Computed values

rutile TiO2 with 2 In for Ti and 2 interstitial Li in 8 formula units, lowest arrangement found, stress-free, space group C2, the ideal rutile cell's axes a ≤ b, single domain at 0 K and fixed strain by PBEsol (remark: the same calculation in r2SCAN+rVV10 missed its lab check; the cell is polar, so this may be a frozen ferroelectric's response; undoped rutile TiO2 comes out much too soft) → lowest principal static dielectric constant 21.9, intermediate principal static relative permittivity 66.9, static dielectric constant κ along the highest-permittivity principal axis 96.9
CoSi2 (Fm-3m), fluorite-type structure, under a constant hydrostatic tension of 2 GPa, in tension along [100], other stresses relaxed, stress and strain counted from the hydrostatic state by r2SCAN (remark: run without spin, though a magnetic state lies lower at the highest stress) → volumetric strain at a tensile strain of 1% 0.2 %, volumetric strain at a tensile strain of 2.5% 0.6 %, volumetric strain at a tensile strain of 5% 1.2 %, volumetric strain at a tensile strain of 7.5% 1.9 %, volumetric strain at a tensile strain of 10% 2.6 %, volumetric strain at a tensile strain of 12.5% 3.3 %
gas-phase reaction CH3CH2SH + cyclo[OSiH2OSiH2OSiH2OSiH2] → CH3CH2SSiH2OSiH2OSiH2OSiH2OH, second reactant: a molecular model of a siloxane ring of four Si; surface modeled: silica by r²SCAN-D4//ωB97X-D3(BJ) (remark: not checked against measurements) → enthalpy change of the reaction at 298 K 34.4 kJ/mol
IGZO (P2/m, #10), Se-for-O substitution (Se_O), cations ordered, O site, first shell of 2 Ga + 2 Zn with mean distance 2.03 Å, m_tot = 1 μB at q = +1 and 0 μB at q = 0, metastable (not lowest-energy) state at q = 0 by r2SCAN (remark: one charge is never the lowest (negative U)) → ΔQ (+1/0) 2.10 amu^½ Å, peak atomic displacement for the +1/0 charge-state pair 0.16 Å
atomic F adsorbed on Si-terminated MnP-type RhSi(011) (axes b < a < c) by rev-vdW-DF2 (remark: this method missed its lab check) → energy of adsorption (negative = exothermic) -5.49 eV, formation energy (reference species: HF(g), H₂(g)) -1.60 eV
bond scission in a free Fe(CO)₄ molecule to form Fe(CO)₃ and CO by CCSD(T)//ωB97X-D3(BJ) (remark: not checked against measurements; a ground state's spin is unsure; spin-contaminated) → bond dissociation energy (BDE) at 0 K 1.60 eV
TaC (Fm-3m), dissolved Co, rich limits set by the pure elements or spontaneous vacancies, ignoring other compounds by optB86b-vdW on r²SCAN geometries (remark: the same calculation in r2SCAN missed its lab check) → equilibrium activation energy for diffusion by the Ta vacancy mechanism, relative to its most stable site (Ta-rich limit) 7.66 eV, equilibrium activation energy Q for diffusion via C vacancies in the Ta-rich limit, measured from its lowest-energy site 2.50 eV, equilibrium activation energy Q for diffusion via Ta vacancies in the C-rich limit, measured from its lowest-energy site 6.58 eV, equilibrium activation energy for diffusion by the C vacancy mechanism, relative to its most stable site (C-rich limit) 3.81 eV
isolated neutral Mg–Ru diatomic system, lowest-energy electronic solution found, vs. two non-interacting atoms by scalar-relativistic CCSD(T) (remark: not checked against measurements) → energy relative to the separated atoms at R = 1.3 Å 24.19 eV, energy relative to the separated atoms at R = 1.4 Å 15.97 eV, energy relative to the separated atoms at R = 1.5 Å 10.27 eV, energy relative to the separated atoms at R = 1.6 Å 6.566 eV, energy relative to the separated atoms at R = 1.8 Å 2.417 eV, energy relative to the separated atoms at R = 2.2 Å -0.186 eV
tetragonal P42/nmc Hf₀.₅Zr₀.₅O₂ (100) film sandwiched between Mo(110) electrodes under short-circuit conditions, 8 cation planes thick, ordered alloy, clamped to the polar phase's lattice, pseudocubic indices, fourfold axis in the plane along the polar phase's long axis, bcc Mo strained to fit the film, abrupt single-domain model by RPBE on r²SCAN+rVV10 geometries (remark: the same calculation in HSE06 missed its lab check) → n-type Schottky barrier height ΦBn (mean of the two interfaces) 0.99 eV, valence band offset to the electrode Fermi level, averaged over both interfaces 3.33 eV
amorphous In-Ga-Zn-O (In:Ga:Zn = 2:3:1), 102 O atoms, quenched structure 2, no defects by r2SCAN (remark: such values missed their lab check; a learned potential made the glass) → mean absolute ¹⁷O NQCC (C_Q) over all O nuclei 4.17 MHz, mean oxygen-17 quadrupolar coupling magnitude C_Q for the 64 atoms with 3 metal nearest neighbours 5.03 MHz, mean oxygen-17 quadrupolar coupling magnitude C_Q for the 37 atoms with 4 metal nearest neighbours 2.63 MHz
SiO₂(101) (α-cristobalite, single SiOH: 4.9 nm⁻²), N atom (in C6H19HfInN3O2; bonded to 2 C and Hf; one of 2 alike) of the adsorbed product of the step In-O-H* + Hf(NMe2)4 → In-O-Hf(NMe2)3* + HNMe2 (earlier: InMe3 binds at O-H and loses Me as CH4, then H2O replaces the grafted group's Me with OH, releasing CH4 (twice)), at a coverage of 0.61/nm² by r²SCAN+rVV10 (remark: the product may have lower forms) → N–C bond length 1.45 Å, N–Hf bond length 2.00 Å, vertical position with respect to the top non-H surface atom prior to adsorption 2.2 Å
clean (110) surface of tungsten, HfI4 adsorbed on a full inhibitor layer of butanal (bound by butanal → C4H7O* + ½ H2; 4.0 per nm²), 1.48 nm² periodic slab model by optB88-vdW//r²SCAN+rVV10 (remark: not checked against measurements) → adsorption energy for molecular (undissociated) adsorption, negative if favorable -0.52 eV
the reaction Ru(CH2CHCHCH2)(CO)3(g) + 2 N2H4(g) → Ru(s) + 4 HCN(g) + 3 CO(g) + 5 H2(g) by optB88-vdW//rev-vdW-DF2 (remark: this method missed its lab check, putting depositions too far uphill) → reaction energy (electronic) 6.60 eV, thermodynamic driving force as ΔG of reaction at 200 °C, each gas at 1 bar -0.87 eV, thermodynamic driving force as ΔG of reaction at 300 °C, each gas at 1 bar -2.12 eV, thermodynamic driving force as ΔG of reaction at 400 °C, each gas at 1 bar -3.38 eV
amorphous In-Ga oxide (In:Ga = 1:2), Ga atom (bonded to 5 O at 1.85 to 2.00 Å), defect-free, quenched sample 1 by HSE06 on r²SCAN geometries (remark: such values missed their lab check; a learned potential made the glass) → ⁷¹Ga quadrupolar coupling constant C_Q -17.7 MHz
4-atom Nb nanocluster on ML h-BN, most favorable adsorption geometry found, cluster unreacted with the surface by HSE06+D3(BJ)//r²SCAN+rVV10 (remark: the same calculation in r2SCAN+rVV10 missed its lab check) → binding energy per atom relative to isolated adatoms (positive = bound) 2.60 eV, Eb = (E_slab + n E_atom − E_cluster/slab)/n 3.51 eV, ΔE of fission into supported clusters of size 2 and 2 4.29 eV
an isolated pair of neutral C and Na atoms, lowest electronic state found, relative to the separate atoms by scalar-relativistic ωB97M-V (remark: not checked against measurements) → energy relative to the separated atoms at R = 0.7 Å 66.22 eV, energy relative to the separated atoms at R = 0.8 Å 41.38 eV, energy relative to the separated atoms at R = 0.9 Å 27.10 eV, energy relative to the separated atoms at R = 1 Å 18.55 eV, energy relative to the separated atoms at R = 1.1 Å 13.02 eV, energy relative to the separated atoms at R = 1.2 Å 9.161 eV